{"compound": "metathesis reaction RhH₂Cl + BH₃ → RhH₃ + BH₂Cl in the gas phase", "method": "ωB97X-D3(BJ)", "ΔS_rxn at 298 K and 1 bar [J/(mol K)]": -0.2, "ΔZPVE from reactants to products [kJ mol⁻¹]": -0.2}
{"compound": "the reaction SiH2I2* → SiH2I* + I* on Co/Si-terminated CoSi(100) precovered with 1.9 (EtCp) per nm²", "system": "1.56 nm² cell", "method": "harmonic transition-state theory on rev-vdW-DF2", "remark": "this method missed its lab check on clean surfaces' barriers; it may split as it lands; the barrier may be too low, as DFT didn't follow the whole path", "log10 of the forward rate constant in s⁻¹ at 200 °C": 5.0, "log10 of the forward rate constant in s⁻¹ at 300 °C": 6.4, "log10 of the forward rate constant in s⁻¹ at 400 °C": 7.4}
{"compound": "gaseous Mo(C2Me2)(CO)4", "system": "name: (2-butyne)tetracarbonylmolybdenum", "method": "binary-encounter-Bethe (BEB) theory on G0W0 levels//ωB97X-D3(BJ)", "remark": "not checked against measurements", "σ_ion (total, electron impact, 8 eV) [Å²]": 0.127, "σ_ion (total, electron impact, 10 eV) [Å²]": 1.00, "σ_ion (total, electron impact, 12 eV) [Å²]": 2.37, "σ_ion (total, electron impact, 15 eV) [Å²]": 4.42, "σ_ion (total, electron impact, 20 eV) [Å²]": 10.2, "σ_ion (total, electron impact, 30 eV) [Å²]": 19.0}
{"compound": "corundum (Al₂O₃)", "system": "Ge-for-Al substitution complexed with a C-for-O substitution, charge +1, spin 1, about C1 symmetry, nucleus: Al with 5 O at 1.79 to 1.99 Å and 1 C at 2.19 Å, 2.19 Å from the atom with the most spin", "method": "HSE06", "remark": "the isotropic part lacks core polarization", "a_iso(²⁷Al) [MHz]": 19.1, "²⁷Al anisotropic hyperfine constant b (A∥ = a + 2b) [MHz]": 5.74}
{"compound": "amorphous ternary oxide containing indium and zinc in a mole ratio of 2 to 1", "system": "In atom (bonded to 6 O at 2.04 to 2.35 Å), melt-quench model no. 6, without defects", "method": "r²SCAN with semicore states", "remark": "such values missed their lab check, which had only other elements; a learned potential made the glass", "quadrupole coupling constant C_Q of ¹¹⁵In [MHz]": -342}
{"compound": "the transition state of the gas-phase protolysis AlCl3 + CH3C(O)OH → Al(CH3C(O)O)Cl2 + HCl", "system": "singlet path", "method": "ωB97X-D3(BJ)", "magnitude of ν_imag [1/cm]": 162, "Hirshfeld group charge Q of the atoms originating from the first reactant [e]": 0.05}
{"compound": "bare Ta(110)", "system": "B atom (in BH2; bonded to 2 H, and to 4 Ta of the surface) of the adsorbed product of the step BH3 → BH2* + H*, coverage 0.81 per nm²", "method": "PBEsol ΔSCF on r²SCAN+rVV10 geometries", "remark": "not checked against measurements; the product may have lower forms", "XPS chemical shift of B 1s vs. B bonded to 3 H in BH₃(g) (adsorbate-free surface work function added) [eV]": -5.27}
{"compound": "free-standing ZnO (100) thin film of 6 cation layers (body-centred tetragonal, P42/mnm)", "system": "hkl for a 5.5 × 5.5 × 3.3 Å cell, 2×1 in-plane cell, +2 HF per face per 36 Å²", "method": "LDA on r²SCAN+rVV10 geometries", "remark": "not checked against measurements", "surface energy γ (mean of both faces, relative to the crystal and free HF at 0 K) [J/m²]": -0.4, "energy relative to bulk wurtzite (P63mc) and isolated HF at 0 K [meV per cation]": 6.1, "parent-phase energy above bulk wurtzite (P63mc) [meV per cation]": 73.0, "adsorption energy per HF relative to the bare film (negative if favorable) [eV]": -1.271}
{"compound": "ZrO₂:(Ge,Ti) in the polar Pca2₁ phase, on 6.25% and 6.25% of cation sites respectively", "system": "zero pressure, one Zr₂₈Ge₂Ti₂O₆₄ SQS", "method": "HSE06", "remark": "not checked against measurements; the polar phase is strongly distorted; uncertain, as one strain is very soft", "bulk modulus K (VRH) [GPa]": 153, "GH [GPa]": 62}
{"compound": "hydroxylated monoclinic HfO2(-111), with 2.3 terminal OH and 2.3 bridging OH per nm², after adding 3.1 HF per nm²", "system": "one impact of a neutral 25 eV Ar atom, normal incidence, impact line 0.31 Å from a Hf atom 2.1 Å below the top and 1.68 Å from an O atom 1.6 Å below the top, slab at 0 K", "method": "r²SCAN molecular dynamics", "remark": "not checked against measurements; one trajectory, not a mean", "outgoing kinetic energy of the scattered argon projectile [eV]": 11.85, "energy ratio E1/E0 of the scattered Ar projectile [%]": 47.4, "polar emission angle of reflected argon, measured from the target normal [°]": 17, "scattering angle of reflected Ar relative to the incident direction [°]": 163}
{"compound": "OH⁻-induced splitting of the Ti–O bond in a water-solvated titanium silicate cluster (TiF₃-OSi(OH)₃)", "system": "hydrolytic pathway, 1 M etchant, 3 added explicit waters", "method": "B3LYP-D4/C-PCM", "remark": "this method missed its lab check; the metal has fewer neighbors than in many solids, so may react far more easily than its film; the metal may hold too few waters; ωB97M-V's barriers on metals are below measured ones; forms with a further bridge, which can be much lower, were left out", "ΔG(lower → upper point) at T = 25 °C using the barrier-determining pair from ωB97M-V [kJ mol⁻¹]": 24.1}
{"compound": "H-terminated Si(110) with one H per top-layer Si atom", "system": "etch step (*Si)(*SiH)2SiI + I(g) → (*SiH)2SiI2 + *Si• (I• breaking the Si-Si back bond), 1.25 nm² supercell", "method": "rev-vdW-DF2//r²SCAN+rVV10", "remark": "not checked against measurements; without the halogen atom's spin-orbit coupling", "E_ads of the reactant prior to reaction (more negative = stronger binding) [eV]": -0.61, "reaction energy from the separated reactants to the product [eV]": -0.40}